First-principles data

Calculations on a surface Cu atom (bonded to 9 Cu, and to Ga of the adsorbate; level with the adsorbate-free surface's top heavy atom; one of 2 alike) beside reacted GaI3 (split into GaI (on Cu) and 2 × I (on Cu)) on bare Cu(111) (coverage 1.14 per nm²) with RPBE ΔSCF on r2SCAN+rVV10 geometries (remark: its lab check passed, but had no case like this; other products may be lower) yield a Cu 2p3/2 core-level binding energy (CLBE, Fermi-level reference, aligned to one measured peak) of 932.95 eV and a Cu 2p3/2 BE shift from the substrate signal of 0.14 eV.